Calculations on SrCu2N2 (space group P2/m) ((010) in-plane biaxial strain of +0.75%) with GGA-PBEsol yield a maximum first-shell bond length around nitrogen of 2.019 Å and a relative change in the (010) interplanar spacing of -0.401 %. Calculations on Hf2TiCrN4 (space group P2/m) ((100) in-plane biaxial strain of +0.5%) with GGA-PBE yield a maximum first-shell bond length around nitrogen of 2.237 Å and a relative change in the (100) interplanar spacing of -0.387 %. Calculations on InGaAl2N4 (space group Pm) (-0.75% strain applied along the [100] axis) with GGA-PBEsol yield a maximum first-shell bond length around nitrogen of 2.151 Å and a mean lateral strain ε_lat of 0.175 %. Calculations on GaAl2N3 (space group Immm) with GGA-PBEsol yield a maximum first-shell bond length around nitrogen of 2.090 Å. Calculations on CuAlNBr (space group I2_12_12_1) ((001) in-plane biaxial strain of -1.6%) with GGA-PBEsol yield a maximum first-shell bond length around nitrogen of 1.889 Å and a relative change in the (001) interplanar spacing of 1.508 %. With GGA-PBEsol, we obtain for ScBN2 (space group Cm) ((100) in-plane biaxial strain of +1.6%) a maximum first-shell bond length around nitrogen of 2.346 Å and a relative change in the (100) interplanar spacing of -0.935 %. Calculations on Mn2Co2N (space group Cmmm) (+1.5% strain applied along the [100] axis) with GGA-PBE yield a maximum first-shell bond length around nitrogen of 1.969 Å and a mean lateral strain ε_lat of -0.522 %. Calculations on SiGe5N8 (space group Pm) (+0.5% biaxial strain in the (001) plane) with LDA yield a maximum first-shell bond length around nitrogen of 1.870 Å and a relative change in the (001) interplanar spacing of -0.430 %. Calculations on Hf6ZrTaN8 (space group Fmm2) ((100) in-plane biaxial strain of +3%) with GGA-PBEsol yield a maximum first-shell bond length around nitrogen of 2.344 Å and a relative change in the (100) interplanar spacing of -1.505 %. With LDA, we obtain for AlB3N3P (space group Cm) (-1% strain applied along the [001] axis) a maximum first-shell bond length around nitrogen of 1.616 Å and a mean lateral strain ε_lat of 0.150 %. With PBE+D3(BJ), we obtain for α-titanium nitride bromide (space group Pmmn) (-3% strain applied along the [001] axis) a maximum first-shell bond length around nitrogen of 2.006 Å and a mean lateral strain ε_lat of 0.205 %. Calculations on InGa3AlN5 (space group Cm) (+3% strain applied along the [100] axis) with GGA-PBE yield a maximum first-shell bond length around nitrogen of 2.200 Å and a mean lateral strain ε_lat of -0.570 %. Calculations on HfSi5N8 (space group Pm) ((001) in-plane biaxial strain of +3.6%) with GGA-PBEsol yield a maximum first-shell bond length around nitrogen of 1.838 Å and a relative change in the (001) interplanar spacing of -2.873 %. With GGA-PBEsol, we obtain for In2Ga3Al3N8 (space group Pm) ((001) in-plane biaxial strain of -1.5%) a maximum first-shell bond length around nitrogen of 2.171 Å and a relative change in the (001) interplanar spacing of 0.806 %. Calculations on Sc4In2GaAlN8 (space group Cm) (+3% strain applied along the [010] axis) with GGA-PBEsol yield a maximum first-shell bond length around nitrogen of 2.361 Å and a mean lateral strain ε_lat of -0.619 %. Calculations on InGa2N3 (space group Cm) ((001) in-plane biaxial strain of +1.5%) with GGA-PBEsol yield a maximum first-shell bond length around nitrogen of 2.162 Å and a relative change in the (001) interplanar spacing of -0.875 %.